DFT results

Compound, Case, Method, Result
[In(C6H5N3)(H2O)5]³⁺(aq), "octahedral, singlet, ligand bound by 1 ring N, protonated at ring N; ligand, in any protonation state: benzotriazole", B3LYP-D4/C-PCM with no outer waters, r(In–N_ring) 2.195 angstrom; minimum In–O(H2O) bond distance 2.207 angstrom; d_max(In–OH2) 2.214 angstrom
aqueous [In(CH3N5)(OH)2(H2O)3]⁺, "distorted octahedral, singlet, ligand bound by 1 ring N, protonated at ring N; ligand, in any protonation state: 5-aminotetrazolate", B3LYP-D4/C-PCM with no outer waters, r(In–N_ring) 2.262 angstrom; shortest distance from In to a coordinated hydroxide oxygen 2.069 angstrom; length of the longest indium–hydroxide bond 2.096 angstrom; minimum In–O(H2O) bond distance 2.312 angstrom; d_max(In–OH2) 2.319 angstrom